With transition-state theory on r²SCAN+rVV10, we obtain for the reaction In-O-H* + Hf(NMe2)4 → In-O-Hf(NMe2)3* + HNMe2 (next cycle's ligand exchange; following O-H* + InMe3 → O-InMe2* + CH4 and then O-InMe2* + H2O → O-InMe(OH)* + CH4 and then O-InMe(OH)* + H2O → O-In(OH)2* + CH4; the grafted In is bonded to one O and one OH of the surface) on α-cristobalite SiO2(101) terminated by 4.9 non-geminal single silanol groups per nm² (slab model with a 1.63 nm² lateral cell) (remark: this method missed its lab check on barriers; a barrierless path may exist; a lower path may exist; the products lie above the transition state) a log k (base 10, s⁻¹) referenced to the adsorbed state, T = 100 °C of 7.1, a log k (base 10, s⁻¹) referenced to the adsorbed state, T = 200 °C of 8.2, a log k (base 10, s⁻¹) referenced to the adsorbed state, T = 300 °C of 8.9 and a log k (base 10, s⁻¹) referenced to the adsorbed state, T = 400 °C of 9.4.
Calculations on the etch step (*Si)SiHCl2 + HF(g) + H2O(g) → *SiH + H2O(g) + SiHCl2F(g) (HF breaking the last Si-Si back bond, with H2O as the proton's relay) on H/Si(111) at a coverage of one H on every top-layer Si atom (simulation box with 1.15 nm² in-plane area) with transition-state theory on HSE06-D3(BJ)//r²SCAN+rVV10 with a ωB97M-V cluster correction (remark: r2SCAN+rVV10 missed its lab check on barriers; a lower path may exist) yield a decadic logarithm of the barrier-crossing rate constant in s⁻¹ from the adsorbed state at 25 °C of -24.8, a decadic logarithm of the barrier-crossing rate constant in s⁻¹ from the adsorbed state at 250 °C of -9.7 and a decadic logarithm of the barrier-crossing rate constant in s⁻¹ from the adsorbed state at 600 °C of -1.6.
With transition-state theory on rev-vdW-DF2//r²SCAN+rVV10, we obtain for the reaction MoO2Cl* → MoO2* + Cl* (further dissociation; following MoO2Cl2 → MoO2Cl* + Cl*; the grafted Mo is bonded to three Rh of the surface) on bare Rh(111) (0.99 nm² cell) (remark: not checked against measurements; its electronic state is in doubt; r2SCAN+rVV10's magnetism here may be an artefact) a log10(k/s⁻¹) at 100 °C of 5.7, a log10(k/s⁻¹) at 200 °C of 7.2, a log10(k/s⁻¹) at 300 °C of 8.2 and a log10(k/s⁻¹) at 400 °C of 8.9.
Calculations on the reaction Me* → CH2* + H* (ligand's decomposition on a metal; following CH4 → Me* + H) on bare Ru(0001) facet (slab model with a 1.01 nm² lateral cell) with transition-state theory on RPBE//r²SCAN+rVV10 yield a log10(k/s⁻¹) at 100 °C of 7.9, a log10(k/s⁻¹) at 200 °C of 8.9, a log10(k/s⁻¹) at 300 °C of 9.6 and a log10(k/s⁻¹) at 400 °C of 10.1.
With transition-state theory on r²SCAN+rVV10, we obtain for the reaction O-H* + TiCl4 → O-TiCl3* + HCl (first ligand exchange) on hydroxylated wurtzite ZnO(10-10), with 3.0 terminal OH, 3.0 bridging OH and 3.0 H2O per nm² (slab model with a 1.34 nm² lateral cell) (remark: this method missed its lab check on barriers; a lower path may exist; other bonds change too) a log k (base 10, s⁻¹) referenced to the adsorbed state, T = 100 °C of 2.4, a log k (base 10, s⁻¹) referenced to the adsorbed state, T = 200 °C of 4.6, a log k (base 10, s⁻¹) referenced to the adsorbed state, T = 300 °C of 6.1 and a log k (base 10, s⁻¹) referenced to the adsorbed state, T = 400 °C of 7.2.
Calculations on the reaction MoCl5 → MoCl4* + Cl* (dissociative adsorption) on bare Au(111) facet (slab model with a 1.16 nm² lateral cell) with transition-state theory on rev-vdW-DF2//r²SCAN+rVV10 (remark: r2SCAN+rVV10 missed its lab check on barriers) yield a log k (base 10, s⁻¹) referenced to the adsorbed state, T = 100 °C of 7.1, a log k (base 10, s⁻¹) referenced to the adsorbed state, T = 200 °C of 8.2, a log k (base 10, s⁻¹) referenced to the adsorbed state, T = 300 °C of 9.0 and a log k (base 10, s⁻¹) referenced to the adsorbed state, T = 400 °C of 9.5.
With transition-state theory on r²SCAN+rVV10, we obtain for the etch step (*N)2SiF2 + HF(g) + H2O(g) → (*N)SiF3 + *NH + H2O(g) (HF breaking the Si-N back bond, with H2O as the proton's relay; once the site has reacted with 1 HF) on non-crystalline Si3N4 with surface concentrations [NH2] = 4.3 nm⁻² and [NH] = 4.3 nm⁻² (site: Si, initial bonds: F 1.59 Å, F 1.61 Å, N 1.73 Å, N 1.75 Å, bond broken: 1.73 Å, cell area: 1.16 nm²) (remark: this method missed its lab check on barriers; its edge-sharing tetrahedra may be unusually reactive; one patch of a glass that a learned potential made; one site of one small amorphous model; the surface is metastable, as it has a lower form) a decadic logarithm of the barrier-crossing rate constant in s⁻¹ from the adsorbed state at 25 °C of -9.7, a decadic logarithm of the barrier-crossing rate constant in s⁻¹ from the adsorbed state at 250 °C of -0.7 and a decadic logarithm of the barrier-crossing rate constant in s⁻¹ from the adsorbed state at 600 °C of 4.1.
Calculations on the reaction SiH2Cl2(g) → SiHCl2* + H* (dissociative adsorption) at the two atoms of one dimer (bare Ge and bare Ge) on adsorbate-free Si(001)-(2×1) surface whose three outermost layers are germanium (slab model with a 2.36 nm² lateral cell) with transition-state theory on rev-vdW-DF2//r²SCAN+rVV10 (remark: r2SCAN+rVV10 missed its lab check on barriers) yield a log k (base 10, s⁻¹) referenced to the adsorbed state, T = 800 °C of 8.8 and a log k (base 10, s⁻¹) referenced to the adsorbed state, T = 1000 °C of 9.3.
Calculations on the reaction Mg(C5H5)2(g) → MgC5H5* + C5H5* (dissociative adsorption; MgC5H5 goes to the In atom and C5H5 to the P atom) at two top atoms that surface each other across a trough (bare In and bare P) on unpassivated clean InP(110) surface (slab model with a 1.47 nm² lateral cell) with transition-state theory on r²SCAN+rVV10 (remark: this method missed its lab check on barriers; a lower path may exist) yield a log k (base 10, s⁻¹) relative to an intermediate as the starting state, T = 400 °C of 2.3, a log k (base 10, s⁻¹) relative to an intermediate as the starting state, T = 550 °C of 4.0 and a log k (base 10, s⁻¹) relative to an intermediate as the starting state, T = 700 °C of 5.2.
With transition-state theory on rev-vdW-DF2//r²SCAN+rVV10, we obtain for the reaction Cl* + H* → HCl(g) (recombinative desorption) at the two atoms of one dimer (Si-Cl and Si-H) on H-precovered Si(001)-(2×1), reaction site excepted, with one P atom in the subsurface directly under the site (slab model with a 2.36 nm² lateral cell) (remark: r2SCAN+rVV10 missed its lab check on barriers) a log10(k/s⁻¹) at 400 °C of -0.1, a log10(k/s⁻¹) at 600 °C of 3.1, a log10(k/s⁻¹) at 800 °C of 5.2 and a log10(k/s⁻¹) at 1000 °C of 6.6.
Calculations on the reaction O-H* + SnMe4 → O-SnMe3* + CH4 (first ligand exchange) on hydroxyl-terminated β-Ga2O3(010), 5.8 terminal OH and 5.8 bridging OH per nm² (slab model with a 1.37 nm² lateral cell) with transition-state theory on HSE06-D3(BJ)//r²SCAN+rVV10 (remark: r2SCAN+rVV10 missed its lab check on barriers) yield a log k (base 10, s⁻¹) referenced to the adsorbed state, T = 100 °C of -5.6, a log k (base 10, s⁻¹) referenced to the adsorbed state, T = 200 °C of -1.8, a log k (base 10, s⁻¹) referenced to the adsorbed state, T = 300 °C of 0.7 and a log k (base 10, s⁻¹) referenced to the adsorbed state, T = 400 °C of 2.4.
With transition-state theory on r²SCAN+rVV10, we obtain for the ligand transfer F* + AlH(CH3)2 → H* + AlF(CH3)2, which hands H to a top Hf atom (originally bonded to 5 F and 1 O) on a-HfO2 with 6.7 F/nm² (periodic surface cell, 1.19 nm² in area) (remark: this method missed its lab check on barriers; a higher saddle may lie on the way; a lower path may exist; one patch of a glass that a learned potential made; the barrier may be largely the molecule's release from another site; the products lie above the transition state; the surface is metastable, as it has a lower form) a common logarithm of the elementary-step rate constant in s⁻¹ at 150 °C, referenced to the adsorbed state of -1.4, a common logarithm of the elementary-step rate constant in s⁻¹ at 250 °C, referenced to the adsorbed state of 1.2 and a common logarithm of the elementary-step rate constant in s⁻¹ at 350 °C, referenced to the adsorbed state of 2.9.